- beta-Ga2O3 [C2/m], Ni substituting for Ga (6-fold site), 25% Ni: r2SCAN lattice constant a 11.91 Å, lattice constant b 3.054 Å, lattice constant c 5.830 Å, mean distance from the doped site to its 6 nearest neighbours 1.964 Å, change in volume per atom -2.062 %
- orthorhombic silver oxide Ag2O3 [No. 43], Mo_{Ag}, 1 in 12: r2SCAN lattice constant a 10.62 Å, lattice constant b 13.11 Å, lattice constant c 3.635 Å, mean distance from the doped site to its 4 nearest neighbours 1.907 Å, change in volume per atom 1.307 %